DFT results

According to DFT-r2SCAN, MgCo6GaC2 (Fm-3m, no. 225) (spins alternating (111) planes) has a magnetic moment per atom of 0.02 μ_B/atom. At the MACE-MPA-0 (machine-learned potential) level, ScCsSe2O8 (P-3m1) shows a frequency of the lowest Γ-point optical mode (negative values denote imaginary frequencies) of -71.15 1/cm.